Simulation summary

Formula & Space group & System & Functional & Result & expt. \\
\hline
Ba2ZrTiO6 & P4mm & Bi substituting for Zr, 1 in 4 & rMS-RPBEl & calculated E$_{LUMO}$ − E$_{HOMO}$ 0.000 eV & - \\
ScTi$_{2}$Al$_{4}$ & I4/mmm & neutral $\mathrm{H_{i}}$ center, 28-atom supercell, referenced to the pure elements & r2SCAN meta-GGA & E$_{f}$ -0.49 eV & - \\
SrPtZn & Pnma & (010) face, slab thickness = 4.4 Å & AM05 & electronic density of states near the Fermi level (within about 0.2 eV) 0.241 states/eV per atom & - \\
YAlO$_{3}$ perovskite & - & - & SevenNet-0 (machine-learned potential) & enthalpy of formation -3.35 eV/atom & formation enthalpy = -1813.4 kJ/mol, or -3.7589 eV/atom (perovskite, 298 K) \\